We ran DFT (r2SCAN) on Y6Ag2S in P21/c and found that its unscreened plasma frequency is 1.30 eV, its rms Fermi velocity ⟨v_F²⟩^(1/2) is 1.46 ×10⁵ m/s, its ρλ is 46.6 ×10⁻¹⁶ Ω m², its plasma frequency along the direction where it is lowest is 1.17 eV, its maximum plasma frequency is 1.37 eV and its ρλ product along the best axis is 42.3 ×10⁻¹⁶ Ω m².
When Y2NiGa12 in P4/nbm is calculated with DFT (r2SCAN), the Y 4d contribution to N(E_F) in states per eV per Y atom is 0.35, the Ni 3d contribution to N(E_F) in states per eV per Ni atom is 0.27, the Ga 4s contribution to N(E_F) in states per eV per Ga atom is 0.052 and the Ga 4p contribution to N(E_F) in states per eV per Ga atom is 0.15.